First-principles data

- antifluorite Li2Se: PBE+D4 hole mass (harmonic mean over directions) 0.571 m_e, shear modulus (Hill average) 28.26 GPa, Young's modulus (Hill average) 67.47 GPa, elastic constant C11 70.84 GPa, elastic constant C12 19.68 GPa